Simulation summary

Calculations on CoNiCu2 [P3m1] with r2SCAN meta-GGA yield an atomic volume of 11.1 Å3/atom.